Compound	Symmetry	System	Functional	Result	experimental value
TiMoN2(10-10) slab	P-3m1, no. 164	t_film = 9.8 Å	r²SCAN+SOC	mean density of states in a window of roughly ±0.2 eV centred on E_F 0.412 states/eV per atom	-
InGaSe2	P3m1, no. 156	ultrathin sheet, thickness of 2 layers	PBE+D3(BJ)	average nearest-neighbor distance 2.570 Å; distance between the outermost atomic planes 13.32 Å; mean spacing of neighbouring layers 8.076 Å	-
rock-salt niobium carbide(110) slab	-	t_film = 9.4 Å	PET-OMAD-S (machine-learned potential)	surface energy σ 3.18 J/m²	NbC (Fm-3m): mean surface energy = 2.35 J/m²
CaCl2-type CaBr2	Pnnm	I substituting for Br, 1 in 16	PBE+D4	ΔE_sub 0.53 eV	-
lanthanum copper oxyselenide	P4/nmm, no. 129	phosphorus on the selenium site, 1 in every 8 substituted	PET-OMat-S (machine-learned potential)	ΔE_sub 0.80 eV	-
Pd	Fm-3m	(111) surface, 4.5 Å film	WC	mean density of states in a window of roughly ±0.2 eV centred on E_F 2.350 states/eV per atom	-
rutile germanium dioxide(100) slab	-	t_film = 8.9 Å	HSE06@PBE	calculated E_g (direct) 3.943 eV	bulk GeO2 (rutile, P42/mnm): optical gap = 5.35 eV (direct-allowed transition)
YScGaN3	P3m1, no. 156	neutral nitrogen vacancy (next to 3 Ga and 3 Y), referenced to the elemental phases, 24 atoms per supercell, biaxial ε_∥ = -3% in (0001)	PET-OMat-S (machine-learned potential)	ΔE_f 2.57 eV	-